Computed values

| Crystal | Space group | Case | Method | Remark | Result | experimental value |
|---|---|---|---|---|---|---|
| 4H-silicon carbide | - | P63mc symmetry prior to optimization | DFT-r2SCAN | - | static dielectric constant 10.0 | static permittivity 9.7 (4H, 300 K) |
| SrTl₂P₂ | P6₃/mmc | - | DFT-r2SCAN | - | volume 27.9 Å³ per atom | - |
| MgAc2O4 | I4/mmm | - | SevenNet-0 (machine-learned potential) | - | bulk modulus 125 GPa | - |
| V₂Rh₃ | I4/mmm | - | DFT-r2SCAN | - | computed band gap 0.00 eV | - |
| Cd2As3I | C2/c | -1% biaxial strain in the (010) plane | HSE06@PBE | - | computed smallest direct gap 1.718 eV | - |
| NiAgCu3 | Cm | - | DFT-r2SCAN | - | density of states within about 0.2 eV of the Fermi level 0.419 states/eV per atom | - |
| B₂NSb | - | 2D form | DFT-HSE06 | - | ionization energy 5.01 eV | - |
| wolframite-type gallium tantalate | P2/c | - | DFT-HSE06 | - | electron effective mass 0.85 electron masses | - |
| ordered AgAl₀.₂₅Ga₀.₇₅Se₂ | C2 | lattice fixed to that of Ag₄AlGa₃S₈ | DFT-HSE06 | doubtful: the cells may differ in a second way, such as a distortion that only some of them made, so their differences needn't come from the stated change | computed band gap 2.10 eV | - |
| Cd₂Be₃Se₅ | I-4m2 | - | MS0 | - | hole mass (harmonic mean over directions) 0.389 m_e | - |
| Fe₆GaGe₂ | P-62m | - | DFT (LDA) | - | magnetic moment 1.19 μB per atom | - |
| ZnIn₂ | Fm-3m | - | DFT-r2SCAN | doubtful | mean Fermi velocity 13.77 10⁵ m/s | - |
| Mn2NiSn3 | Cmmm | - | BEEF-vdW | - | density of states within about 0.2 eV of the Fermi level 0.761 states/eV per atom; spin polarisation near the Fermi level -25.88 %; largest spin moment on one atom 2.521 μB | - |
| Ni₂CoCuIn₂ | P3m1 | +1.5% equibiaxial strain in (0001) | SevenNet-l3i5 (machine-learned potential) | - | energy relative to the unstrained cell 4.929 meV/atom; mean in-plane stress, positive in tension 3.690 GPa | - |
| C₆H₈FNSe₂ | P4₁ | - | r2SCAN+D3(BJ)-ATM | - | computed smallest direct gap 3.022 eV | - |
| MgNi₂Te₃ | P6₃22 | -0.8% equibiaxial strain in (0001) | DFT-PBEsol | - | volume 20.0 Å³ per atom | - |